First-principles data

W6ThLa3O24 (P-1) by HSE06 (remark: the magnetic order is undecided) → maximum magnetic moment on an individual atom 0.32 μ_B, saturation magnetic polarisation Js 0.02 T, energy of the lowest non-ferromagnetic order relative to the ferromagnetic state 4 meV per magnetic atom
In2Mn (P4/mmm) by r²SCAN → maximum magnetic moment on an individual atom 3.72 μ_B, saturation magnetic polarisation Js 0.00 T, absolute spin polarisation at the Fermi level 0.00 %, energy of the lowest non-ferromagnetic order relative to the ferromagnetic state -68.3 meV per magnetic atom
Sr6Mo5O24As (P-1) by r²SCAN (remark: the magnetic order is undecided) → maximum magnetic moment on an individual atom 0.49 μ_B, saturation magnetic polarisation Js 0.02 T, energy of the lowest non-ferromagnetic order relative to the ferromagnetic state 0.0 meV per magnetic atom
Pd7BaClF15 (Pm) by r2SCAN0 → maximum magnetic moment on an individual atom 1.50 μ_B, saturation magnetic polarisation Js 0.06 T, energy of the lowest non-ferromagnetic order relative to the ferromagnetic state -53 meV per magnetic atom